DFT results

## La<sub>3</sub>(TeO<sub>6</sub>)(BO<sub>3</sub>) [P6<sub>3</sub>, no. 173]
DFT-r2SCAN results
calculated smallest direct gap: 4.38 eV
calculated E<sub>gap</sub> with SO coupling: 4.32 eV

## C12H19Cl3N2O [P1]
DFT-HSE06 results
calculated smallest direct gap: 4.64 eV
calculated E<sub>gap</sub> with SO coupling: 4.63 eV

## NaAgMnBr<sub>4</sub> [Imma, no. 74]
r2SCAN+U+rVV10 results
calculated smallest direct gap: 2.75 eV

## Li2UI6 [P-31c, no. 163]
DFT-HSE06 results
calculated smallest direct gap: 2.60 eV

## Na<sub>2</sub>Mn<sub>2</sub>Si<sub>2</sub>O<sub>7</sub> [P2<sub>1</sub>/c, no. 14]
DFT-HSE06 results
calculated smallest direct gap: 3.91 eV

## Ag(BF4)2 [C2/m]
DFT-HSE06 results
calculated smallest direct gap: 3.05 eV

## Ca<sub>2</sub>AgNi<sub>2</sub>V<sub>3</sub>O<sub>12</sub> [I4<sub>1</sub>/acd, no. 142]
DFT-HSE06 results
calculated smallest direct gap: 3.56 eV

## MnIF [P21/c]
r2SCAN+U+rVV10 results
calculated smallest direct gap: 3.74 eV
calculated E<sub>gap</sub> with SO coupling: 3.60 eV

## Sr<sub>6</sub>As<sub>3</sub>P [P2<sub>1</sub>/c, no. 14]
DFT-HSE06 results
calculated smallest direct gap: 1.41 eV
calculated E<sub>gap</sub> with SO coupling: 1.39 eV

## Rb2KAmCl6 [R-3m]
DFT-HSE06 results
calculated smallest direct gap: 3.12 eV

## K<sub>3</sub>Sc<sub>3</sub>NpTe<sub>8</sub> [R-3m, no. 166]
DFT-HSE06 results
calculated smallest direct gap: 1.47 eV

## TlAlTe<sub>2</sub> [C2/m, no. 12]
DFT-HSE06 results
calculated smallest direct gap: 1.44 eV
calculated E<sub>gap</sub> with SO coupling: 1.05 eV
calculated minimum vertical band gap in the presence of SOC: 1.22 eV